Calculated properties

SnSbBS4 (P21)
functional: r2SCAN
refractive indices for light polarised (along c): 2.453
refractive indices for light polarised (at θ = 73° from z and φ = 0° from x): 2.539
refractive indices for light polarised (along b): 3.016

monoclinic B$_2$K$_2$Se$_7$ (C2/c)
functional: r2SCAN+rVV10
highest phonon frequency: 669 cm-1
mean phonon frequency: 220 cm-1
Debye temperature of the mean phonon frequency: 423 K
widest phonon gap: 278 cm-1
zero point energy: 41.0 meV/atom
isochoric specific heat at 298 K: 0.369 J/(g K)

MnSc2Se4 (C2/m), at 600 K
functional: r2SCAN
lattice thermal conductivity (a): 1.1 W/(m K)
lattice thermal conductivity (b): 1.9 W/(m K)
lattice thermal conductivity (c): 1.4 W/(m K)

K3TcO2(CN)4 (P-1)
functional: HSE06
electronic permittivity: 2.42
refractive index: 1.55
birefringence: 0.079
reflectance below the gap: 0.047
electronic polarisability: 20.5 Å³ per formula unit